Calculated properties

1. Y6RuZn5 in Cmmm: DFT (r2SCAN) average interband ε₂ between 800 and 2500 nm 27
2. Sr5InAl8 in R-3m: DFT (r2SCAN) average interband ε₂ between 800 and 2500 nm 35
3. CaFeCoC2 in I-4m2: DFT (r2SCAN) average interband ε₂ between 800 and 2500 nm 16
4. Ca2PtZn4Ge3 in P-4m2: DFT (r2SCAN) average interband ε₂ between 800 and 2500 nm 23
5. La2RuIr3As4 in P-4m2: DFT (r2SCAN) average interband ε₂ between 800 and 2500 nm 23
6. Zr2Zn16Ga in R3m: DFT (r2SCAN) average interband ε₂ between 800 and 2500 nm 38
7. Zr4CTe5 in C2/m: r2SCAN+rVV10 average interband ε₂ between 800 and 2500 nm 15
8. Pt4Cu5Ag in Pmmm: DFT (r2SCAN) average interband ε₂ between 800 and 2500 nm 31
9. Pd3AuGa4 in R3: DFT (r2SCAN) average interband ε₂ between 800 and 2500 nm 23
10. Ni5PtAl6 in Cmmm: DFT (r2SCAN) average interband ε₂ between 800 and 2500 nm 9.0
11. MgPt4 in I4/m: DFT (r2SCAN) average interband ε₂ between 800 and 2500 nm 49
12. MnCo2CuN in P4/mmm: DFT (r2SCAN) average interband ε₂ between 800 and 2500 nm 20
13. Rh2FeAl in P4/mmm: DFT (r2SCAN) average interband ε₂ between 800 and 2500 nm 32
14. Sc3Ni4Sn4 in Immm: DFT (r2SCAN) average interband ε₂ between 800 and 2500 nm 32
15. WRh3 in P63/mmc: DFT (r2SCAN) average interband ε₂ between 800 and 2500 nm 38
16. RuIrTe4 in P2/m: DFT (r2SCAN) average interband ε₂ between 800 and 2500 nm 6.3
17. Pd3CuS in P21: DFT (r2SCAN) average interband ε₂ between 800 and 2500 nm 43
18. Sr2NiSn2 in C2/m: DFT (r2SCAN) average interband ε₂ between 800 and 2500 nm 17
19. NbCoNiRh in Pmmm: DFT (r2SCAN) average interband ε₂ between 800 and 2500 nm 31
20. Ti4Ir5In in P4/mmm: DFT (r2SCAN) average interband ε₂ between 800 and 2500 nm 28
21. L10 CoPt in P4/mmm: DFT (r2SCAN) average interband ε₂ between 800 and 2500 nm 33
22. Ba2Sr3Ga5Sn in P-6m2: DFT (r2SCAN) average interband ε₂ between 800 and 2500 nm 25
23. BaMg2Sn4 in Immm: DFT (r2SCAN) average interband ε₂ between 800 and 2500 nm 13
24. La4RuPt in C2/c: DFT (r2SCAN) average interband ε₂ between 800 and 2500 nm 30
25. ScZrNi4In2 in P-6m2: DFT (r2SCAN) average interband ε₂ between 800 and 2500 nm 28
26. LaNi2AsP in P4/nmm: DFT (r2SCAN) average interband ε₂ between 800 and 2500 nm 31
27. RbRhIrSb2 in I-4m2: r2SCAN+rVV10 average interband ε₂ between 800 and 2500 nm 8.0
28. RhHf2N2 in I4/mmm: DFT (r2SCAN) average interband ε₂ between 800 and 2500 nm 4.5
29. HfTaSn in I4/mmm: DFT (r2SCAN) average interband ε₂ between 800 and 2500 nm 34
30. Y2NbRh5Ga2 in P4/mbm: DFT (r2SCAN) average interband ε₂ between 800 and 2500 nm 35
31. MgTiIrIn in P4mm: DFT (r2SCAN) average interband ε₂ between 800 and 2500 nm 38
32. Pt2Ge5 in C2/c: DFT (r2SCAN) average interband ε₂ between 800 and 2500 nm 40